{"compound": "BPO₄", "space_group": "C222₁", "method": "evGW0", "calculated energy band gap [eV]": 11.11}
{"compound": "PbF2", "space_group": "P-62c", "method": "HSE06", "calculated energy band gap [eV]": 5.23, "experimental value": "PbF2 (cubic, Fm-3m): band gap 5.0 eV"}
{"compound": "MgBrCl", "space_group": "P2₁/c", "method": "an optimally tuned hybrid with spin-orbit coupling", "calculated energy band gap [eV]": 8.12}
{"compound": "cadmium zirconium oxide CdZrO₃", "space_group": "Pnma", "method": "HSE06", "calculated energy band gap [eV]": 4.15}
{"compound": "akimotoite (MgSiO3)", "space_group": "R-3", "method": "an optimally tuned hybrid", "calculated energy band gap [eV]": 9.87, "experimental value": "MgSiO3 (enstatite, Pbca): band gap 8.8 eV (300 K, normal-incidence specular reflectance)"}
{"compound": "HgPt(CN)₂", "space_group": "I4/mmm", "method": "r2SCAN+rVV10", "calculated energy band gap [eV]": 0.11}
{"compound": "potassium sodium oxide KNa₅O₃", "space_group": "Imm2", "method": "HSE06", "calculated energy band gap [eV]": 3.27}
{"compound": "NaTcO(PO4)", "space_group": "C2/c", "method": "HSE06", "calculated energy band gap [eV]": 2.59}
{"compound": "Sc2NiIr5B", "space_group": "I4mm", "method": "r2SCAN", "calculated energy band gap [eV]": 0.00}
{"compound": "CoSiN2", "space_group": "Pna21", "method": "r2SCAN", "calculated energy band gap [eV]": 1.56}
{"compound": "sodium yttrium copper selenide Na₃YCu₂Se₄", "space_group": "P2₁/m", "method": "HSE06", "calculated energy band gap [eV]": 1.86}
{"compound": "AsSeS", "space_group": "Fdd2", "method": "r2SCAN", "calculated energy band gap [eV]": 1.39}
{"compound": "MgS₂O₇", "space_group": "Cmcm", "method": "DD-r2SCANH", "calculated energy band gap [eV]": 10.84}
{"compound": "thallium silver gold sulfide TlAg₂AuS₂", "space_group": "P-31m", "method": "HSE06", "calculated energy band gap [eV]": 1.96}
{"compound": "CsSbBr₆", "space_group": "C2/c", "method": "r2SCAN", "calculated energy band gap [eV]": 1.34}
{"compound": "Cs₃PbO₃I", "space_group": "P6₃/m", "method": "HSE06", "calculated energy band gap [eV]": 3.26}